DFT results

InNa2S4Tl in P2/m, Cd-on-Tl substitution (Cd_Tl), 1 in 4
functional: WC
remark: doubtful: it includes the strain energy of another functional's geometry
energy of substitution: -0.1 eV

AlGa2InP4 in P-42m, Hg-on-Ga substitution (Hg_Ga), 1 in 8
functional: DFT (LDA)
remark: doubtful: it includes the strain energy of another functional's geometry
energy of substitution: 1.6 eV

SeTe7TiZr3 in P3m1, I-on-Te substitution (I_Te) (site 6 of 7), 1 in 21
functional: HSE06+D3(BJ)
energy of substitution: -0.4 eV

As4Y3Zr in Cmmm, Ge-on-As substitution (Ge_As) (next to 4 Y and 2 Zr), 1 in 16
functional: DFT-PBEsol
energy of substitution: 1.1 eV

C6Ti5Zr in C2/m, N-on-C substitution (N_C) (site 1 of 2), 1 in 18
functional: DFT-r2SCAN
energy of substitution: -2.2 eV

O12Sr3Ta4 in Im-3, Ca-on-Sr substitution (Ca_Sr), 1 in 6
functional: DFT-PBEsol
energy of substitution: 0.4 eV

orthorhombic CaTiO3 in Pnma, In substituting for Ca, 1 in 8
functional: DFT-HSE06
energy of substitution: 5.5 eV

BiTaO4 (bismuth tantalate) in Pnc2, Sn-on-Bi substitution (Sn_Bi), 1 in 4
functional: DFT-HSE06
energy of substitution: 0.5 eV

Cu3Si (tricopper silicide) in C2/m, Bi-on-Si substitution (Bi_Si), 1 in 8
functional: PET-MAD-S 1.6 (machine-learned potential)
energy of substitution: 1.9 eV

BLa2PdPt6 in R-3m, Y-on-La substitution (Y_La), 1 in 8
functional: PET-OMat-S (machine-learned potential)
energy of substitution: 0.2 eV

HfMn4Ti in F-43m, Zr-on-Ti substitution (Zr_Ti), 1 in 4
functional: PET-OMat-S (machine-learned potential)
energy of substitution: 0.2 eV

BeTe5Zn4 in R3m, Li-on-Zn substitution (Li_Zn) (site 3 of 4), 1 in 16
functional: SevenNet-l3i5 (machine-learned potential)
energy of substitution: -0.3 eV